Task: estimate the r2SCAN result for a Ta interstitial defect in GaN.
Answer: closest tantalum–nitrogen distance, charge state +5 1.87 angstrom and closest tantalum–nitrogen distance, charge state +1 2.01 angstrom

Q: What does LAK with a full core hole on r2SCAN geometries give for an O atom (neighbours Ga at 1.86 Å (which has 3 O), Ga at 1.94 Å (5 O), In at 2.07 Å (7 O); 3.32 Å from the defect) at an O vacancy (charge 0; the missing O was bonded to 1 In and 2 Ga; nearest metals Ga at 1.6 Å, In at 1.6 Å, Ga at 2.7 Å, Ga at 3.0 Å and In at 3.2 Å) in non-crystalline In-Ga oxide of metal composition In:Ga = 1:1 (1 eV broadening, energies calibrated against the measured ZnO peak) (remark: not checked against measurements; a learned potential made the glass)?
A: The O K-edge XAS peak cross-section (1st of 3 peaks) is 0.73 Mb, the σ_abs at O K-edge peak 2 of 3 is 0.73 Mb and the σ_peak (O K-edge XAS, peak 3 of 3) is 0.96 Mb.

Q: What does transition-state theory on HSE06-D3(BJ)//r2SCAN+rVV10 give for SiH3Cl adsorbed on Si(100)-(2×1), with one Cl on each dimer atom (1.18 nm² cell, gas at 10 Pa) (remark: not checked against measurements)?
A: The log10(θ) at adsorption-desorption equilibrium for the intact molecule, 250 °C, reactions ignored is -8.9.

Q: What does PBEsol give for Ga,Nb co-doped antipolar orthorhombic Pbca ZrO2 with 3.12% Ga and 3.12% Nb on the cation sites (fully relaxed, single Zr30GaNbO64 SQS) (remark: not checked against measurements)?
A: The shortest pseudocubic lattice parameter is 5.012 angstrom, the intermediate pseudocubic lattice parameter is 5.062 angstrom and the longest pseudocubic axis is 5.233 angstrom.

Task: estimate the rev-vdW-DF2//r2SCAN+rVV10 result for the etch step (*Si)2SiH2 + H(g) → (*Si)SiH3 + *Si• (H• breaking the Si-Si back bond; once the site has reacted with 1 H2) on hydrogen-passivated Si0.5Ge0.5(100)-2×1 surface with a single H bonded to every dimer atom (at a site with one Si that starts bonded to H at 1.49, H at 1.49, Si at 2.35 and Si at 2.35 Å, whose 2.35 Å bond breaks, 1.22 nm² cell) (remark: not checked against measurements; one random arrangement of the alloy).
Answer: relative energy of the product (separated reactants = 0) -1.17 eV

Q: What does PBE0-D3(BJ)//ωB97X-D3(BJ) give for the gas-phase dissociative electron attachment e⁻ + TaCl5(NCMe) → TaCl5⁻ + MeCN (NCMe: acetonitrile) (remark: not checked against measurements)?
A: The thermodynamic threshold (T = 0 K) is -1.64 eV.

Task: estimate the HSE06 on r2SCAN+rVV10 geometries result for wurtzite BeO (relaxed to zero stress, P63mc symmetry) (remark: not checked against measurements; the wurtzite cell's phonons weren't tested).
Answer: computed bandgap energy 9.6 eV

Q: What does one-shot HSE06 on r2SCAN+rVV10 orbitals and geometries give for an unsupported (001) nanosheet comprising 2 cationic layers of m-ZrO2 (P21/c) (2 O replaced by 2 F apiece on each surface per 27 Å² cell) (remark: not checked against measurements; the k-mesh can miss a band edge)?
A: The E_vac − E_VBM averaged over both surfaces is 10.66 eV, the χ (mean of both faces) is 4.37 eV and the computed bandgap energy (counting any surface states) is 6.3 eV.